amorphous InGaZnO4 (cooled at 3 K/ps), Zn atom (with a share of the trapped electrons; neighbours O at 2.08, 2.09 and 2.12 Å; nearest metal Ga at 2.38 Å; 4.52 Å from the defect) at interstitial H (charge -1; as a hydroxyl; nearest metals Zn at 2.5 Å, Ga at 2.7 Å, Ga at 2.8 Å, Zn at 2.8 Å and In at 2.9 Å)
functional: r2SCAN
remark: a learned potential made the glass; metals trap two of the electrons, and in HSE06 such forms are almost never as stable as charge +1
Δn_s in the atomic sphere relative to the same atom without the defect: 0.08